Calculated properties

formula, space group, method, remark, energy below which phonons contribute half of the electrical resistivity at 77 K [meV]
Y3Ag2Al7, R-3m, r²SCAN, -, 16
LuCoC2 (lutetium cobalt carbide), "Amm2, #38", r²SCAN, -, 15
selenospinel CuRh2Se4, -, r²SCAN, -, 9.6
CaCuIn2 intermetallic, "Cmcm, #63", r²SCAN, -, 10
B2 CaHg, -, r²SCAN, -, 5.9
Li2PdGa intermetallic, "F-43m, #216", r²SCAN, -, 11
Sn5Te6 (tin telluride), "R-3m, #166", r²SCAN, -, 7.1
YIr3B2 (yttrium iridium boride), "P6/mmm, #191", r²SCAN, -, 6.6
YRh2Si (yttrium rhodium silicide), "P63/mmc, #194", r²SCAN, -, 12
MgAg4Zn4 intermetallic, "I4/mmm, #139", r²SCAN, -, 9.8
Y6MgAl5 intermetallic, "Cmmm, #65", r²SCAN, -, 12
Ta2Se, P4/nmm, r²SCAN, -, 10
Pd15P2 (palladium phosphide), "R-3, #148", r²SCAN, -, 9.2
CaRu2As2 (calcium ruthenium arsenide), "I4/mmm, #139", r²SCAN, -, 11
Sc3Ge2S, "Immm, #71", r²SCAN, -, 14
Ca2Pt4P3 (calcium platinum phosphide), "I-4m2, #119", PBEsol+SOC, "Its bands change steeply within kT of the Fermi level, as in a semimetal, so the values depend strongly on where the functional puts the bands' edges", 2.5
ZrOs, Pm-3m, PBEsol+SOC, -, 18
Sr2Ca6Ir, Fm-3m, r²SCAN, -, 7.3
β-WB, Cmcm, PBEsol+SOC, -, 17
Sm3Rh2 intermetallic, "R-3, #148", r²SCAN, -, 7.5
PrNiGe3 (praseodymium nickel germanide), "Cmmm, #65", r²SCAN, -, 11
BaRuIrGe2 (barium ruthenium iridium germanide), "I-4m2, #119", PBEsol+SOC, -, 10
ScHfB4, P6/mmm, PBEsol+SOC, -, 21
Mg2Ni3Al intermetallic, "R-3m, #166", r²SCAN, -, 20
HoRh2Ge2 (holmium rhodium germanide), "I4/mmm, #139", r²SCAN, -, 11
praseodymium monosilicide, "Pnma, #62", r²SCAN, -, 13
Sc3Ir2PdSn3 intermetallic, "P-62m, #189", r²SCAN, -, 8.5
Pt3Sn4, R-3m, r²SCAN, -, 7.4
Ti3S4, P63/m, r²SCAN, -, 21
antiperovskite SrPt3P, -, r²SCAN, -, 2.9
ZrRhCu2 intermetallic, "I4/mmm, #139", r²SCAN, -, 13
ThRuSi3 (thorium ruthenium silicide), "I4mm, #107", r²SCAN, -, 16